DFT results

Formula & Method & Remark & Result \\
\hline
SiHN(CH3)2_ads → SiN(CH3)2_ads + H_ads on silicon-terminated NbSi2(10-12) & harmonic transition-state theory on RPBE//rev-vdW-DF2 & - & base-10 logarithm of the per-site reverse rate constant in s⁻¹ at 300 °C and unit coverages 6.1 \\
the reaction SiBr3N(CH3)2* → N(CH3)2* + SiBr3* on Si-terminated C54-TiSi2(111) & harmonic transition-state theory on RPBE//rev-vdW-DF2 & a lower path, on which other bonds change too, may exist; only an estimate, as no saddle converged; further bonds break past the saddle & base-10 logarithm of the per-site reverse rate constant in s⁻¹ at 300 °C and unit coverages -1.7; log10 of the reaction probability per incident gas molecule at 300 °C -20.9 \\